optB86b-vdW gives neutral antisite Sn on the S sublattice (Sn_S) (site 9 of 9) in TiSn4S9Se (space group P1) (30-atom host supercell) a computed largest energy gap near the Fermi level of 0.217 eV and a computed E_LUMO − E_HOMO of 0.000 eV.
DFT (r2SCAN) gives Cr2Ni5Rh intermetallic (space group I4/mmm) a mass density of 9.035 g/cm³, a nearest-neighbor distance averaged over all atoms of 2.522 Å, a lattice parameter a of 5.044 Å, a c lattice constant of 7.228 Å, an average bond length from Rh to its 12 closest atoms of 2.533 Å and an average bond length from Ni to its 12 closest atoms of 2.533 Å.
DFT (PBEsol) predicts that the neutral Li interstitial (Li_i) in thallium tin oxide Tl2SnO3 (space group Pnma) (48-atom host supercell) has a computed largest energy gap near the Fermi level of 1.112 eV and a computed E_LUMO − E_HOMO of 0.000 eV.
TM predicts that CrGeO4 (space group I41md) has a DOS within ~0.4 eV of EF of 0.168 states/eV per atom, a spin polarisation in the vicinity of the Fermi level of 98.91 % and a largest atomic spin magnetic moment of 2.039 μ_B.
RPA@r2SCAN predicts that ZrRuIrRh intermetallic (space group Pmmm) has a mixing energy relative to ZrRuIr2 and ZrRuRh2 in the P4/mmm structure of 3.962 meV per atom.
DFT (r2SCAN) gives the potassium magnesium tin sulfide K2MgSnS4 (space group I-42m) a harmonic mean of the directional hole effective masses of 1.054 m₀, an isotropic shear modulus μ (Hill approximation) of 16.98 GPa, an E_Hill of 42.30 GPa, an elastic stiffness coefficient c11 of 50.68 GPa, an elastic stiffness coefficient c12 of 11.48 GPa and an elastic stiffness coefficient c13 of 9.39 GPa.
HISS gives InGeS3 (space group P-31m) a computed energy gap of 2.48 eV.
DFT (PBEsol) predicts that a neutral Ce vacancy defect (v_Ce) in barium cerium nitride BaCeN2 (space group P63/mmc) (32-atom simulation cell, with respect to the elemental phases) has an E_form of 9.70 eV.
optB88-vdW gives the (100) surface of Nb5SiAs2 (space group I4/mcm) (film thickness 10.0 Å) a DOS within ~0.2 eV of EF of 0.685 states/eV per atom.
DFT (PBEsol) gives the (100) surface of Cd2Zn3S2Se3 (space group Imm2) (film thickness 8.0 Å) a surface energy of 0.38 J m-2.
DFT (r2SCAN) predicts that the sodium germanide NaGe6 (space group Cmcm) has a transverse acoustic velocity vT in polycrystalline form of 2.148 km s⁻¹ and a Debye temperature derived from elastic moduli of 254.5 K.
DFT (r2SCAN) gives Hf2AgCu (space group P4mm) a lattice parameter a of 3.342 Å and a c lattice constant of 6.453 Å.
DFT (PBEsol) predicts that neutral antisite Mg on the Cd sublattice (Mg_Cd) (site 5 of 6) in MgCd6Se6Te (space group R3m) (42-atom simulation cell, with respect to the elemental phases) has an E_form of -1.26 eV.
DFT (r2SCAN) predicts that a Ti-on-Hf substitution (Ti_Hf) in Mg2HfZrRh4 intermetallic (space group P4/mmm) (1 out of 4) has a lattice parameter a of 4.471 Å, a c lattice constant of 6.331 Å, a mean dopant-site bond length (CN = 8) of 2.689 Å and a per-atom volume change ΔV/V0 of -1.043 %.
HSE03 gives Pt12NbAl17 intermetallic (space group P-31m) a DOS within ~0.4 eV of EF of 0.211 states/eV per atom.
DFT (r2SCAN) predicts that the (110) surface of Mg3HfPd4 intermetallic (space group P4/mmm) (film thickness 11.5 Å) has a surface energy of 1.30 J m-2.